r2SCAN gives a neutral V_{Re} center in double perovskite LiLa₂ReO₆ (supercell size: 40 atoms) (remark: doubtful) a largest spin moment on one atom of 0.201 μB.
HSE06 gives an atomically thin sheet of Cr₂Se₂ClI [Pmm2] (2 layers thick) a largest spin moment on one atom of 3.140 μB.
LDA gives CuZnP₂O₇ [C2] (remark: doubtful) a largest spin moment on one atom of 0.000 μB.
HISS predicts that a CoAs₂O₆(112̄0) slab [P3̄1m] (d_slab = 9.6 Å) (remark: not the ground state) has a largest spin moment on one atom of 2.750 μB.